{"formula": "TiFeTe", "sg": "F-43m", "case": "neutral Te-on-Fe antisite, 48-atom cell, from the pure elements", "xc": "r²SCAN+rVV10", "E_form [eV]": 6.91}
{"formula": "FrYPo2", "sg": "P63/mmc", "xc": "r2SCAN", "a [Å]": 4.653, "lattice constant c [Å]": 18.53}
{"formula": "Ba2YPdO6", "sg": "Fm-3m", "case": "Zr substituting for Y, 1 in 4", "xc": "PBEsol", "energy of substitution [eV]": -1.98}
{"formula": "WO2", "sg": "Fm-3m", "case": "(110) surface, 3.5 Å film", "xc": "HSE06", "remark": "doubtful: it includes the strain energy of another functional's geometry", "surface formation energy [J m⁻²]": 0.66}
{"formula": "cubic Fe₃Sn₇", "sg": "Im3̄m", "case": "Cᵢ[0] defect, 40-atom cell, Sn-rich", "xc": "HSE06", "remark": "doubtful: it includes the strain energy of another functional's geometry", "E_form [eV]": 2.14}
{"formula": "hexagonal V₄GaGeC₂(112̄0) slab", "sg": "P6̄m2", "case": "4.4 Å film", "xc": "HSE06", "work function φ [eV]": 3.83}
{"formula": "orthorhombic Y₂IrNi(010) slab", "sg": "Amm2", "case": "11.6 Å film", "xc": "HSE06", "remark": "doubtful: it includes the strain energy of another functional's geometry", "surface formation energy [J m⁻²]": 1.42}
{"formula": "triclinic ordered GaTe₀.₅S₂.₅", "sg": "P1", "xc": "WC", "remark": "doubtful: it includes the strain energy of another functional's geometry", "ΔEf [eV per atom]": -0.35}
{"formula": "tetragonal Ti₅GaSi₂", "sg": "I4/mcm", "xc": "optPBE-vdW", "electronic density of states near the Fermi level (within about 0.4 eV) [states/eV per atom]": 1.136}
{"formula": "theta-CuGa₂(001) slab", "sg": "P4/mmm", "case": "5.8 Å film", "xc": "v2-sregTM", "electronic density of states near the Fermi level (within about 0.2 eV) [states/eV per atom]": 0.495}
{"formula": "wolframite-type ScTaO₄", "case": "Lu_Ta defect, 12.5% Lu", "xc": "DD-RSH-CAM", "theoretical energy separation between the highest filled and lowest empty states [eV]": 3.501, "cell spin magnetic moment [μB]": 2, "highest spin moment of any atom [μB]": 0.848}
{"formula": "KMnF₃", "case": "slab model of the (100) surface, about 9 Å thick", "xc": "PBEsol", "remark": "not the ground state", "a [Å]": 5.896, "cell parameter along the b axis [Å]": 8.343, "mean nearest-neighbour distance [Å]": 2.145, "distance between the outermost atomic planes [Å]": 7.872}
{"formula": "CaPtZn3", "case": "(110) film, about 10 Å thick ({112} on the underlying tetragonal axes)", "xc": "r2SCAN", "work function φ [eV]": 4.00}
{"formula": "rhombohedral ordered In₀.₅Al₀.₅P₀.₅Sb₀.₅", "sg": "R3m", "case": "V_P[0] defect (next to 3 Al and 1 In), 32-atom cell", "xc": "r²SCAN+D3(BJ)-ATM", "remark": "doubtful: the moment doesn't fit the electron count, so bands are partly filled on this k-mesh", "cell spin magnetic moment [μB]": 0.636, "highest spin moment of any atom [μB]": 0.095}
{"formula": "monoclinic Y₃Co₂Sn₃", "sg": "C2/m", "xc": "MACE-MPA-0 (machine-learned potential)", "lowest optical phonon frequency at Γ (imaginary shown as negative) [cm-1]": 57.29}
{"formula": "tetragonal Sc₂TiRh₅B₂", "sg": "P4/mbm", "case": "Se_B defect, 1 in 8", "xc": "r2SCAN", "energy of substitution [eV]": 1.77}